Computed values

Crystal, Space group, Functional, Vzz at the K nucleus [×10²¹ V/m²], K quadrupolar asymmetry parameter ηQ, Magnitude of the K quadrupole coupling constant [MHz], Highest nuclear quadrupole resonance frequency of potassium [MHz], Vzz at the Ag nucleus [×10²¹ V/m²], Ag quadrupolar asymmetry parameter ηQ
KAgCd₂Br₆, "C2/c, #15", r2SCAN+rVV10, -1.29, 0.32, 1.88, 0.957, -9.53, 0.20